First-principles data

Task: estimate the ωB97M-V//r2SCAN+rVV10 result for AlMe2Cl adsorbed on hydroxylated monoclinic HfO2(001), with 7.6 bridging OH per nm² (coverage 0.95 per nm², intact) (remark: not checked against measurements; counts from the monomer, though the vapour can be largely dimers).
Answer: adsorption energy (negative if bound) -2.32 eV

Q: What does rev-vdW-DF2//r2SCAN+rVV10 give for AlCl3 adsorbed on α-cristobalite SiO2(101) with 4.9 Cl per nm² (coverage 0.61 per nm², intact) (remark: not checked against measurements; counts from the monomer, though the vapour can be largely dimers)?
A: The adsorption energy (negative if bound) is -0.50 eV.